According to rev-vdW-DF2, a 4-atom Fe cluster on monolayer WS2 (lowest form found, unreacted with the surface) (remark: the same calculation in r2SCAN+rVV10 missed its lab check) has an energy released per atom when isolated adatoms aggregate into the cluster (positive if exothermic) of 0.91 eV, an excess energy per atom relative to the bulk metal of 2.17 eV and a cohesive energy per atom of the adsorbed cluster, including its bonding to the surface, vs. free atoms (positive = bound) of 2.86 eV.
According to PBEsol ΔSCF on r2SCAN+rVV10 geometries, a Cl atom (in ClTi; bonded to Ti, and to W of the surface) of the adsorbed product of the step TiCl2* → TiCl* + Cl* (earlier: TiCl4 dissociates at its bond to Cl, then the fragment gives Cl to the face) on uncovered (110) face of tungsten (adsorbed at a surface density of 0.88 × 10¹⁴ per cm²) (remark: its lab check passed, but had no case like this; the product may have lower forms) has a Cl 2p3/2 binding energy (referenced to the Fermi level, calibrated to one measured line) of 199.01 eV.
At the r2SCAN with HSE06 band edges level, Si on O's site in cubic Sc2O3 (Ia-3) (in the growth that favours it most, with chemical potentials relative to the elements of 0 eV for Si and -5.27 eV for O) (remark: not checked against measurements) shows a defect formation energy at the valence band maximum (q = +3) of -6.37 eV, a defect formation energy at the valence band maximum (q = +2) of -2.65 eV, a defect formation energy at the valence band maximum (q = +1) of 1.18 eV, a defect formation energy at the valence band maximum (q = 0) of 4.61 eV, a defect formation energy at the valence band maximum (q = -1) of 9.25 eV and a defect formation energy at the valence band maximum (q = -2) of 14.10 eV.
At the RPBE-D3//r2SCAN+rVV10 level, iPrOH adsorbed on hydroxylated monoclinic HfO2(-111), with 2.3 terminal OH, 2.3 bridging OH and 2.3 H2O per nm² (coverage 0.76 per nm², intact) (remark: not checked against measurements) shows an adsorption energy E_ads (negative = exothermic) of -0.99 eV.
At the RPBE level, cubic aluminium nitride (AlN) (F-43m, no. 216) ([110] tensile deformation with full transverse and shear relaxation) (remark: the same calculation in r2SCAN missed its lab check) shows an ideal tensile strength (ITS, first local maximum in true stress) of 30.0 GPa.
At the RPBE on rescaled rev-vdW-DF2 geometries level, outward diffusion of Cl at the Al/Ni-terminated NiAl(110) surface (1.4 Cl atoms/nm², from its most stable site 2.15 to 4.3 Å deep to that on the surface) (remark: not checked against measurements; the saddle leads to a state with a displaced host atom; not the effective barrier, as the route passes a lower minimum that would trap the atom) shows an E_TS − E_IS without zero-point energy of 0.09 eV.
At the r2SCAN on HSE06 geometries level, the Be_B–Vac_N center in h-boron nitride (at the measured lattice, charge +1, spin 1/2, about Cs symmetry, nucleus: Be with 3 N at 1.56 to 1.92 Å, part of the defect, 3.0 Å from the atom with the most spin) (remark: this charge is never the stable one) shows an isotropic hyperfine coupling constant for ⁹Be of 2.52 MHz, a dipolar hyperfine coupling constant T of ⁹Be (A∥ = a_iso + 2T) of -0.75 MHz and a Voronoi spin population of the atom of 0.052 electrons.
According to rev-vdW-DF2//r2SCAN+rVV10, the reaction AlMe2(OiPr) → AlMe(OiPr)* + Me* (dissociative adsorption) on bare TiN(100) (1.16 nm² cell) (remark: not checked against measurements) has a ΔE_ads before reaction (negative if bound) of -2.44 eV.
At the r2SCAN level, a Ga atom (bonded to 4 O; 3.32 Å from the defect) at two interstitial H from a split H2 (charge 0; as one H on metal and a hydroxyl; the metals nearest to either H are In at 1.7 Å, Ga at 2.5 Å, In at 2.7 Å, In at 2.8 Å and In at 3.0 Å) in amorphous In-Ga mixed oxide with a molar In-to-Ga ratio of 2:1 (remark: such values missed their lab check; a learned potential made the glass) shows a ⁷¹Ga QCC (C_Q) of 25.2 MHz and an EFG asymmetry parameter η of 0.81.
According to r2SCAN+rVV10, the reaction NH3 → NH2* + H* (dissociative adsorption) on uncovered RuO2(110) surface (1.18 nm² supercell) (remark: this method missed its lab check on barriers; r2SCAN+rVV10's magnetism here may be an artefact) has an activation energy from the adsorbed state of 0.60 eV, a transition-state energy relative to the separated reactants of -1.34 eV and a reverse reaction barrier of 0.05 eV.
According to PBE0-D3(BJ)//ωB97X-D3(BJ), the gas-phase ion-pair formation e⁻ + BMe2(NiPr2) → BMe(NiPr2)⁺ + CH3⁻ + e⁻ (remark: not checked against measurements) has a thermodynamic threshold energy at 0 K of 9.40 eV.
At the r2SCAN with half a core hole level, an O atom (neighbours Ga at 1.85 Å (which has 4 O), Zn at 2.01 Å (3 O), Zn at 2.07 Å (5 O), Ga at 2.13 Å (5 O); 2.76 Å from the defect) at an O vacancy (charge 0; the missing O was bonded to 1 Ga and 3 Zn; nearest metals Zn at 1.7 Å, Zn at 1.7 Å, Zn at 1.9 Å, Ga at 2.1 Å and Ga at 3.3 Å) in amorphous In-Ga-Zn oxide (In:Ga:Zn = 1:3:6) (1 eV broadening, energy scale calibrated to ZnO's measured peak) (remark: such values missed their lab check; a learned potential made the glass) shows an E_onset (O K-edge, σ = 0.25 Mb) of 532.06 eV, a centre of gravity of the oxygen K-edge X-ray absorption spectrum over 528–548 eV of 538.95 eV, an O K-edge NEXAFS peak position (1st of 3) of 534.2 eV, an O K-edge NEXAFS peak energy (2nd peak out of 3) of 539.9 eV and an O K-edge absorption peak energy (3rd of 3 peaks) of 546.2 eV.
At the ωB97M-V/C-PCM//B3LYP-D4 level, the Si-O bond cleavage of cluster Si(CH2NH2)(OH)2-OSiH3 (modelling a low-k film or a silane monolayer) by aqueous F⁻ (3 additional explicit water molecules, 1 M etchant, associative mechanism) (remark: this method missed its lab check) shows a reactant-complex free energy at 25 °C, referenced to the free reactants of 15.7 kJ/mol, a Gibbs energy of activation Δ‡G for TS1 measured from the isolated reactants (formation of the Si-F bond, 25 °C) of 35.8 kJ/mol, a Gibbs free energy change for forming the intermediate adduct from the separated reactants at 25 °C of 23.0 kJ/mol, a ΔG of TS2 vs. separated reactants (Si–O cleavage, 25 °C) of 54.8 kJ/mol and a Gibbs free energy of the product complex relative to the separated reactants at 25 °C of 29.2 kJ/mol.
According to r2SCAN, an O atom (bonded to 2 In and 1 Zn; 3.86 Å from the defect) at two interstitial H from a split H2 (charge 0; as one H on metal and a hydroxyl; the metals nearest to either H are In at 1.8 Å, Zn at 2.3 Å, Zn at 2.4 Å, In at 2.8 Å and In at 2.8 Å) in amorphous In-Zn mixed oxide with a molar In-to-Zn ratio of 5:1 (remark: such values missed their lab check; a learned potential made the glass) has a C_Q(¹⁷O) of 4.66 MHz and an EFG asymmetry parameter η of 0.71.
At the r2SCAN+rVV10 level, an unsupported orthorhombic TiO2(001) film (α-PbO2 type, Pbcn, 6 cation layers) (orientation referred to a 4.5 Å × 5.5 Å × 4.9 Å cell, 2×1 periodic cell, after adsorption of 2 HF per 50 Å² on each face) (remark: not checked against measurements; sensitive to the arrangement of H; the k-mesh can miss a band edge) shows an electron affinity E_vac − E_C (bulk E_C, avg. of both faces) of 4.97 eV.
At the PBEsol on rescaled r2SCAN geometries level, a freestanding (010) thin film (t = 0.62 nm) of orthorhombic titanium disilicide (TiSi2) (Fddd, no. 70) (9-atomic-layer slab, a shortest and c longest, Si termination on both sides, each cut 0.72 Å above the next Ti plane, ordered N overlayer adsorbed on the top side at a coverage of 4.9 atoms nm⁻², T = 300 K, I ∥ [10-1]) (remark: not checked against measurements; partly reconstructed from the ideal cut) shows a G_ball/W (ΔE_F = -0.2 eV) of 2.26 G₀/nm, a G_ball/W (ΔE_F = -0.1 eV) of 2.00 G₀/nm, a G_ball/W (ΔE_F = +0.1 eV) of 3.19 G₀/nm and a G_ball/W (ΔE_F = +0.2 eV) of 2.83 G₀/nm.
At the rev-vdW-DF2 level, the reaction COH* → OH* + C* on Al-terminated D023-ZrAl3(110) shows a d(C–O) at the transition state for the bond being cleaved of 1.76 angstrom, a rigid-slab imaginary frequency at the first-order saddle point, given as a positive number of 218 1/cm and a Q_ads^TS (Bader, net) of -2.30 e.
At the r2SCAN level, O-site N with added H close to the a-SiO2/a-InGaZnO4 interface (in the amorphous InGaZnO4, 6.3 Å away from interface 2) (remark: one site in one model; a metastable level in HSE06; the glass itself may hold the carrier; the passivant doesn't stay bonded at the defect; includes a wider rearrangement of the stack; an unsure charge correction; the same calculation in HSE06 missed its lab check) shows a thermodynamic transition level ε(+6/+5) relative to the valence band maximum of amorphous InGaZnO4 of 1.08 eV, a thermodynamic transition level ε(+5/+4) relative to the valence band maximum of amorphous InGaZnO4 of 1.00 eV, a thermodynamic transition level ε(+4/+3) relative to the valence band maximum of amorphous InGaZnO4 of 0.98 eV and a thermodynamic transition level ε(+3/+2) relative to the valence band maximum of amorphous InGaZnO4 of 0.93 eV.
At the PBEsol level, a single W adatom on the Al_0.75Mg_0.25 top layer of Al(111) (remark: not checked against measurements; the adatom is metastable, as it's lower once it enters or rearranges the surface; functionals disagree on its spin; the added element's arrangement is assumed) shows an E_d (hopping, easiest direction) of 0.555 eV and a surface exchange barrier of 0.211 eV.
According to RPBE//rev-vdW-DF2, the reaction Rh(Cp)* → Rh(cyclo[CCHCHCHCH])* + H* on Al/Rh-terminated RhAl(110) precovered with 3.0 Cl per nm² (1.01 nm² cell) (remark: it binds differently on the clean surface) has a coverage-induced shift of the transition-state energy from its clean-surface value, both relative to the gas phase of 0.12 eV.
At the HSE06 level, interstitial C near the nitrided SiO2/4H-SiC(11-20) interface (0.9 Å into the amorphous SiO2 from interface 2, bonded to 1 N at charge +2, bonded to 1 H + 1 O + 2 Si at charge -2, Fermi level at the VBM of 4H-SiC, against graphite) (remark: one site in one model; not checked against measurements) shows a defect formation energy in charge state +2 of 4.35 eV, a defect formation energy in charge state +1 of 4.32 eV and a defect formation energy in charge state 0 of 4.48 eV.
At the PBEsol on rescaled r2SCAN geometries level, C trapped at a vacancy of N in Ta2N (P-31m) (the lowest of the inequivalent N sites) (remark: not checked against measurements; the lowest interstitial has a host atom off its site, which may take a high barrier to reach; in the undisturbed crystal it would dissolve less, bind to vacancies more strongly and perhaps move faster) shows a common logarithm of the vacancy content per matrix atom that puts half of the C in C–vacancy complexes at 100 °C of -28.7, a common logarithm of the vacancy content per matrix atom that puts half of the C in C–vacancy complexes at 400 °C of -15.8 and a common logarithm of the vacancy content per matrix atom that puts half of the C in C–vacancy complexes at 800 °C of -9.8.
At the RPBE//rev-vdW-DF2 level, the reaction Hf(N(CH3)2)3(NH3)(Cp)* → Hf(N(CH3)2)3(NH2)(Cp)* + H* on Hf/N-terminated HfN(100) (remark: this method puts whole depositions too far uphill) shows a surface reaction energy ΔE, each adsorbate in its own cell of -1.35 eV.
At the PBEsol ΔSCF on r2SCAN+rVV10 geometries level, an O atom (bonded to S, and to Mo of the surface) of intact adsorbed MeSO3H on Mo(110) with one threefold-site O atom per two top-layer Mo atoms (2×1 periodicity) (adsorbed at a surface density of 0.89 × 10¹⁴ per cm²) (remark: not checked against measurements; at best metastable, as a reacted form is lower) shows a core-level O 1s binding-energy shift (relative to O bonded to S in gaseous MeSO3H, 1.43 Å from its heavy neighbour, after adding the adsorbate-free surface's work function) of -1.14 eV.
According to PBEsol, the band of the symmetric C-H stretch of CH3 bonded to O (one mode per cell) at the reacting site after the step Si-H* + Hf(MeCp)2Me(OMe) → Si-Hf(MeCp)2(OMe)* + CH4 on (2×1)-reconstructed Si(100) surface with each dimer atom capped by a single H (1.2 nm² surface cell) (remark: not checked against measurements; the product may have lower forms; rough, from few k-points) has an infrared intensity per cell, sum of the two in-plane polarizations of 120 km/mol.
At the LAK on r2SCAN geometries level, an O atom (bonded to 2 In, 1 Ga and 1 Zn; 3.25 Å from the defect) at interstitial H (charge +1; as a hydroxyl; nearest metals In at 2.7 Å, Zn at 2.7 Å, Zn at 2.8 Å, In at 2.8 Å and In at 2.9 Å) in amorphous In-Ga-Zn-O (In:Ga:Zn = 4:1:1) (remark: such values missed their lab check; a learned potential made the glass) shows a C_Q(¹⁷O) of 2.67 MHz.
According to HSE06 on r2SCAN+rVV10 geometries, (Ba, Mo)-codoped t-HfO2 (P42/nmc) with dopants on 3.12% and 3.12% of cation sites, respectively (0 GPa, Hf30BaMoO64 quasirandom supercell, single configuration) (remark: the same calculation in r2SCAN+rVV10 missed its lab check) has an energy difference from the polar Pca2_1 phase, E − E(Pca2_1) of 27.7 meV per formula unit.
According to HSE06, Vac_O in cubic magnesium monoxide (MgO) (Fm-3m, no. 225) (overall spin moment 0 μB when the defect charge is +2, 1 μB when it is +1) has a (2+/+) level relative to the valence band maximum of 2.56 eV and a (2+/+) level's depth below the conduction band minimum of 3.98 eV.
According to r2SCAN, the N_O–H_i center in hafnon (hafnium(IV) silicate) (most stable geometry for each charge state) (remark: not checked against measurements) has a relaxation volume of the defect with charge +2, electron chemical potential at the VBM of 4.4 Å3, a relaxation volume (charge state +2, electron reservoir at the CBM) of 12.4 Å3, a dΔE_f/dε for (001) in-plane biaxial strain (positive in tension), q = +2, ε_F = 0 at the VBM of -45 meV/%, a strain sensitivity of the defect formation energy under [100] uniaxial tensile stress, signed minimum over orientations (q = +2, Fermi level at VBM) of -47 meV/% and a max ∂E_form/∂ε for [100] uniaxial stress, tension positive, maximum taken over orientations, charge state q = +2, ε_F = VBM of 4 meV/%.
According to ωB97M-V/SMD//B3LYP-D4, the cleavage of the Hf–O bond by aqueous F⁻ in the Hf(OH)F2-OHf(OH)3 cluster model of HfO2 (3 additional explicit water molecules, 1 M etchant, pathway in which the metal first binds the incoming group) (remark: this method missed its lab check; includes the metal's uptake of water; the metal may hold too few waters; forms with a further bridge, which can be much lower, were left out) has an E_elec(RC) rel. to isolated reactants of -172.9 kJ/mol, an electronic energy of transition state 1 (hafnium–fluorine bond formation) referenced to the infinitely separated reactants of -143.7 kJ/mol, an electronic energy of the intermediate (bond intact, new non-water ligand on the metal) relative to separated reactants of -240.6 kJ/mol, an electronic energy ΔE of the second TS (rupture of the Hf–O bond) measured from the separated reactants of -173.4 kJ/mol and an electronic energy of the exit-channel complex relative to the separated-reactant asymptote of -188.4 kJ/mol.
According to PBEsol at r2SCAN's lattice, Li on Ga's site in wurtzite GaN (P63mc) (charge -2, C3v symmetry, local vibrational mode: the 2nd highest of 7, mostly of atoms other than the defect's Li) (remark: may lie within the host's longitudinal optical band) has a harmonic frequency ω of 726 1/cm.
According to RPBE//rev-vdW-DF2, the reaction Al(CH3)3* → Al(CH3)2* + CH3* on Al-terminated Al3Ti(110) whose surface already holds 3.6 CH3CH(CH3)O per nm² (supercell area of 1.4 nm²) (remark: the layer rearranges into a higher form than its reference, and a lower one may exist; an adsorbed state may be short-lived; the saddle has no imaginary mode on a rigid slab) has a reverse reaction barrier with respect to separately adsorbed products of 1.16 eV.